Computed values

formula & space group & system & functional & remark & result \\
\hline
CdSnSb2 & R3m & (11-20) surface, 4.7 Å film & GGA-PBE & - & ⟨d$_{NN}$⟩ 2.787 Å; distance between the top and bottom atomic planes of the slab 3.372 Å; smallest interatomic separation 2.775 Å \\
CoAg & No. 166 & (11$\bar{2}$0)-oriented surface, 5.3 Å thick film & GGA-PBEsol & - & surface energy σ 1.44 J m-2 \\
AgCuSn & No. 139 & - & r²SCAN & - & a 4.184 Å; c-axis lattice parameter 12.63 Å; mass density 8.716 g cm⁻³; ⟨d$_{NN}$⟩ 2.712 Å; smallest interatomic separation 2.692 Å \\
ordered MoS$_{1.5}$Te$_{0.5}$ & No. 156 & neutral native sulfur interstitial ($\mathrm{S_{i}}$), 24 atoms/cell & r2SCAN+D3(BJ) & - & largest displacement magnitude among host-lattice atoms 1.314 Å \\
Ga$_{4}$PAs$_{2}$Sb & No. 8 & (010)-oriented surface, 6.2 Å thick film & GGA-PBE & - & electron affinity 4.68 eV \\
MnZnSe$_{2}$ & No. 156 & (11$\bar{2}$0)-oriented surface, 8.1 Å thick film & GGA-PBE & doubtful: it includes the strain energy of another functional's geometry & surface energy σ 0.29 J m-2 \\
PtAu$_{3}$Bi$_{2}$Sn$_{2}$ & No. 156 & - & PET-MAD-S 1.6 (machine-learned potential) & - & G$_{VRH}$ 15.49 GPa; Young's modulus (Voigt–Reuss–Hill average) 43.70 GPa; maximum phonon frequency at Γ (simulation cell) 151.6 cm⁻¹ \\
InBP$_{2}$ & No. 160 & germanium on the indium site (GeIn), site fraction 1/7 & PET-OMat-S (machine-learned potential) & - & substitution energy -0.38 eV \\
Fe$_{2}$CoPt & No. 71 & - & DFT-LDA & - & DOS near E$_{F}$ (about ±0.2 eV) 1.086 states/eV per atom; mean Fermi velocity ⟨v$_{F}$⟩ 2.580 10⁵ m/s; near-E$_{F}$ spin polarization -67.36 %; max. atomic spin moment m$_{s}$ 2.717 μ_B \\
ZrSSe & Imma & (110) surface, 10.7 Å film & GGA-PBE & - & IP 5.80 eV \\
IrCo$_{2}$Ni & - & (100)-oriented film, ~10 Å thick ({100} of the parent tetragonal lattice), outermost Co replaced by Al & r²SCAN & doubtful & work function 4.52 eV \\
Heusler MnNi$_{2}$Sb & - & (110)-oriented surface, 4.2 Å thick film & GGA-PBEsol & - & total magnetic moment per atom 1.20 Bohr magnetons per atom \\
YTi$_{2}$Ga$_{4}$ & No. 139 & silicon on the gallium site (SiGa), 6.25% Si doping & r²SCAN & - & DOS near E$_{F}$ (about ±0.4 eV) 0.705 states/eV per atom \\
cubic perovskite KZnF$_{3}$ & - & copper on the zinc site (CuZn), site fraction 1/8 & MACE-MPA-0 (machine-learned potential) & - & substitution energy 2.48 eV \\
AlGaB$_{2}$P$_{4}$ & No. 111 & - & GGA-PBEsol & - & computed band gap 0.61 eV \\
Ca$_{3}$Hg$_{3}$As$_{2}$P & No. 174 & - & PBE+D3(BJ) & doubtful: it includes the strain energy of another functional's geometry & formation enthalpy -0.63 eV per atom \\